formula & space group & case & method & remark & result \\
\hline
monoclinic ZrO2 & P21/c & N on O's site next to a vacancy of O & HSE06 hybrid DFT & - & binding energy (positive if they attract) (N_O(+2) + v_O(+2) → N_O–v_O(+4)) -0.30 eV; binding energy (positive if they attract) (N_O(-1) + v_O(+2) → N_O–v_O(+1)) 0.80 eV; binding energy (positive if they attract) (N_O(-1) + v_O(+1) → N_O–v_O(0)) 0.47 eV; binding energy (positive if they attract) (N_O(-1) + v_O(0) → N_O–v_O(-1)) 0.14 eV \\
alpha-SnO & P4/nmm & N on O's site next to Y on Sn's site & r2SCAN meta-GGA & N_O–Y_Sn(0) has rearranged away from the named sites & binding energy (positive if they attract) (N_O(-1) + Y_Sn(+1) → N_O–Y_Sn(0)) 0.15 eV \\
HfZrO4 & Pc & Ga on Hf's site next to Y on Hf's site, an ordered alloy & PBE0 & the host may rearrange around Ga_Hf–Y_Hf(0) & binding energy (positive if they attract) (Ga_Hf(0) + Y_Hf(0) → Ga_Hf–Y_Hf(0)) 0.60 eV \\
ZnO & - & Sn atom occupying a Zn lattice site neighboring a Cl atom occupying an O lattice site & HSE06 hybrid DFT & - & binding energy (positive if they attract) (Fermi level at the valence band's top) -1.22 eV; binding energy (positive if they attract) (Fermi level at mid-gap) -1.22 eV; binding energy (positive if they attract) (Fermi level at the conduction band's bottom) -0.42 eV; binding energy (positive if they attract) (between neutral defects) -0.42 eV \\